trigonal InAl2Ga3N6 (No. 157)
functional: SevenNet-l3i5 (machine-learned potential)
bulk modulus B_0: 167 GPa